DFT results

Calculations on a short-circuited MoSi2(110)/wurtzite ZnO(0001)/MoSi2(110) capacitor (8 cation planes thick, tetragonal MoSi2 strained to fit the film, abrupt single-domain model, at the interface that the polarization points away from) with r2SCAN+rVV10 (remark: not checked against measurements; the electrode is strained by up to 5.6%) yield an areal density of O(film)–Si(electrode) contacts of 4.8 per nm², a shortest contact distance between film O and electrode Si atoms of 1.76 angstrom, an average O(film)–Si(electrode) contact distance of 1.77 angstrom, an areal density of O(film)–Mo(electrode) contacts of 4.8 per nm², a shortest contact distance between film O and electrode Mo atoms of 2.35 angstrom and an average O(film)–Mo(electrode) contact distance of 2.40 angstrom.